Crystal; Space group; System; Functional; Remark; Result
gas-phase dissociation BMe2Br⁻ → BMeBr + CH3⁻; -; -; ωB97M-V//ωB97X-D3(BJ); "not checked against measurements; the ion is at best metastable"; 0 K dissociation energy 4.20 eV
gas-phase dissociative electron attachment e⁻ + SbMe3 → SbMe2 + CH3⁻; -; -; r2SCAN-D4//ωB97X-D3(BJ); not checked against measurements; thermochemical onset at 0 K 2.42 eV
a-HfO2 (6.7 OH/nm²); -; "reaction O-H* + Hf(NMe2)4 → O-Hf(NMe2)3* + HNMe2 (Hf(NMe2)4 = tetrakis(dimethylamido)hafnium) at a full inhibitor layer of iodoethane (bound by EtI → C2H5* + I*; 1.7 per nm²), less one molecule per cell,, cell footprint 1.19 nm²"; ωB97M-V//r2SCAN+rVV10; "not checked against measurements; one patch of a glass that a learned potential made; other bonds change too"; "transition-state level, with the zero of energy at the separated reactants -1.25 eV; energy barrier with respect to the adsorbed state 0.48 eV; ΔE‡ shift of the TS level by the inhibitor (inhibited − uninhibited, best site on each) 0.87 eV; E(adsorbed products) − E(separated reactants) -2.53 eV; net reaction energy with reactants and products at infinite separation -1.46 eV"
bare ruthenium(0001); -; "reaction EtSH → SEt* + H* (by S-H scission; EtSH = ethanethiol), cell footprint 1.01 nm²"; r2SCAN+rVV10; -; "S–H separation at the saddle point for the bond that breaks 1.42 Å; lower bound on the imaginary frequency along the reaction coordinate at the transition state 107 cm-1; zero-point correction to the activation energy measured from the separated reactants -0.01 eV"
amorphous In2O3; -; "O atom (bonded to 4 In; 3.23 Å from the defect) at an O vacancy (charge +2; the missing O was bonded to 4 In; nearest metals In at 2.1 Å, In at 2.2 Å, In at 2.3 Å, In at 2.7 Å and In at 3.5 Å)"; r²SCAN; "not checked against measurements; a learned potential made the glass; the structure isn't a minimum in HSE06; includes a lasting rearrangement of the glass; without the cell's charged background, about 0.2 eV higher per unit of positive charge; with the core hole its sign may differ"; "initial-state O 1s core-level shift (CLS) from the mean O binding energy in the defect-free film 0.13 eV; initial-state ΔBE(O 1s) vs. the same atom without the defect -0.08 eV"
GaP; F-43m, no. 216; substitutional As on the P sublattice at an anti-phase boundary on (110), laterally shifted from the ideal geometry, q = 0, referenced to the corresponding bulk site; HSE06 on r2SCAN geometries (VASP); "not checked against measurements; the reference site may not be converged"; "E_seg (1.0 Å from the fault midplane, coordinated by 1 P + 3 Ga) 0.023 eV; site energy at 2.9 Å from the fault center with 4 Ga neighbors 0.033 eV; site energy at 4.8 Å from the fault center with 4 Ga neighbors -0.008 eV"
amorphous oxide with a metal composition of In:Ga:Zn = 2:1:1; -; "O atom (bonded to 2 In and 1 Ga; 3.53 Å from the defect) at an O vacancy holding two H (charge +2; as one H on metal and a hydroxyl; the missing O was bonded to 2 Ga and 1 Zn; nearest metals Ga at 1.8 Å, Ga at 1.9 Å, Zn at 2.1 Å, Ga at 2.5 Å and Ga at 3.7 Å)"; HSE06 on r2SCAN geometries; "such values missed their lab check; a learned potential made the glass"; nuclear quadrupole coupling constant C_Q of ¹⁷O -3.11 MHz
BaPd2Sb2; I4/mmm, no. 139; geometry optimized at the r²SCAN level; PBEsol + Boltzmann transport with a constant mean free path; "the same calculation in r2SCAN missed its lab check; without dispersion, so weakly bound layers or chains may lie too far apart"; "single-band carrier concentration at 295 K from the absolute value of the mean RH 14.9 ×10²² cm⁻³; μH(295 K) per nm of mean free path 0.259 cm²/(V s)"
amorphous In-Ga-Zn oxide (In:Ga:Zn = 4:2:3); -; O atom (bonded to 2 In and 1 Ga at 1.83 to 2.18 Å), defect-free, quenched sample 5; r²SCAN; "such values missed their lab check; a learned potential made the glass"; "nuclear quadrupole coupling constant C_Q of ¹⁷O 4.31 MHz; quadrupole asymmetry parameter η 0.66"
(111) face of bare silver; -; ordered monolayer of the thiol C11H24S (R-SH → RS* + ½ H2, R = undecyl), molecules packed at 5.56 per nm², 2 to a cell; rev-vdW-DF2; without the metal adatoms that real thiolates bind; "number of gauche defects in the tails 0 per cell; mean count of surface attachment bonds 2.5 per molecule; avg. bond length, adsorbate S to substrate Ag 2.56 Å"
clean Si0.5Ge0.5(001)-2×1; -; band of the Si-H stretch of SiH bonded to two Ge and Si (one mode per cell) at the reacting site after the step GeH4(g) → GeH3* + H* (at the two atoms of one dimer (bare Si and bare Si)), cell covering 2.5 square nanometres; PBEsol; "not checked against measurements; the product may have lower forms; rough, from few k-points"; IR intensity per cell summed over both in-plane directions 53 km/mol
a-Y2Si2O7; -; reaction Y-O + H2O → Y-OH + H-O of one molecule with one Y-O bond, at one 2.26 Å bond picked for a low product, with the attacked Y bonded to 8 O, and the leaving O to 1 Si and 2 Y at angles of 98° and 141° to the bond; r2SCAN on r2SCAN+rVV10 geometries; "barely checked against measurements; a learned potential made the glass; other bonds change too; probably about 0.2 eV too low, to judge by coupled cluster on molecules; the search is unsure in glasses with a metal; the attacked bond doesn't fully break; a higher saddle may lie on the way"; "energy of the activated complex relative to the free gas and the bare glass -0.68 eV; energy barrier relative to the most stable pre-reaction complex at the bond 0.80 eV"
quartz (SiO2); P3_221, no. 154; aluminum incorporated on the silicon sublattice neighboring carbon incorporated on the silicon sublattice, charge +1, spin 1, about C1 symmetry, nucleus: O with 1 Si at 1.61 Å and 1 Al at 1.69 Å, 3.37 Å from the atom with the most spin; DD-PBE0 on HSE06 geometries; -; "a_iso(¹⁷O) -6.31 MHz; b(¹⁷O) in A∥ = a + 2b -3.76 MHz; ¹⁷O NQCC -4.05 MHz; net spin within the atom's Voronoi cell 0.044 electrons"
CO on NiSi(111) with mixed Ni/Si termination; -; 1.16 nm² of surface per periodic cell; rev-vdW-DF2; "the surface itself rearranges; at best metastable in rev-vdW-DF2; a forced packing, past saturation"; "electron work function at a surface coverage of 12.1 nm⁻² 5.74 eV; mean net charge per adsorbate from Bader analysis, coverage 12.1 per nm² -0.60 e"
amorphous InGaZnO4 cooled from the melt at 270 K/ps; -; "O atom (bonded to 1 In and 2 Ga; 3.85 Å from the defect) at interstitial H (charge -1; as H on metal; nearest metals In at 1.7 Å, Zn at 3.0 Å, Ga at 3.2 Å, Zn at 3.4 Å and Zn at 3.5 Å)"; r²SCAN; "not checked against measurements; a learned potential made the glass; usually not the lowest form at this charge; without the cell's charged background, about 0.2 eV higher per unit of positive charge; with the core hole its sign may differ"; "initial-state O 1s core-level shift (CLS) from the mean O binding energy in the defect-free film 0.65 eV; initial-state ΔBE(O 1s) vs. the same atom without the defect -0.03 eV"
SiO2/Si0.75Ge0.25(110) interface with the Si0.75Ge0.25 strained to Si; -; Si dangling bond (backed by three Si, a centre of the Pb family) near the interface, 0.7 Å into the Si0.75Ge0.25 from interface 2, total charge 0, reaction: Si-H → bare Si + H in a nearby bond; r²SCAN; "one path at one site in one model; only H's modes are counted; the same calculation in HSE06 missed its lab check"; "ZPE correction to the forward barrier (H) -0.068 eV; ZPE correction to the forward barrier (D) -0.048 eV; ΔZPE of the reverse barrier with hydrogen -0.055 eV; ΔZPE of the reverse barrier with deuterium -0.039 eV; zero-point vibrational energy (ZPVE) correction to the energy of reaction, with H -0.013 eV; zero-point energy correction to the reaction energy, with deuterium -0.009 eV"